| formula | case | method | remark | ¹⁷O quadrupolar coupling constant C_Q [MHz] |
|---|---|---|---|---|
| low-density amorphous InGaZnO$_{4}$ (5.24 g/cm³) | O atom (bonded to 2 In and 1 Ga at 1.84 to 2.25 Å), defect-free, quenched sample 2 | HSE06 on r2SCAN geometries | such values missed their lab check; a learned potential made the glass | 4.24 |